Calculated properties

At the r2SCAN level, tetragonal Zr2MoRu5B2 [P4/mbm, #127] shows a mean Bader basin volume (Zr) of 12.3 Å³, a mean Bader basin volume (Mo) of 13.8 Å³, a mean Bader basin volume (Ru) of 16.4 Å³ and a mean Bader basin volume (B) of 7.9 Å³.
At the r2SCAN level, tetragonal La2BiNF [I-4m2, #119] shows an elastic constant (C11) of 108 GPa, an elastic constant (C12) of 48.8 GPa, an elastic constant (C13) of 35.2 GPa, an elastic constant (C33) of 91.8 GPa, an elastic constant (C44) of 21.4 GPa and an elastic constant (C66) of 38.8 GPa.
At the r2SCAN+rVV10 level, tetragonal RbKSrCl4 [I4mm, #107] shows an electron density of states mass of 0.48 m_e, an effective density of conduction states at 300 K of 8.2e+18 per cm³, a distance to the next conduction band of 0.86 eV, a hole mass of 5.4 m_e, a hole density of states mass of 7.1 m_e and an effective density of valence states at 300 K of 4.7e+20 per cm³.
At the r2SCAN level, CePu2PN5 [I4/mcm] shows a states at Fermi level with spin-orbit coupling of 1.13 per eV per atom.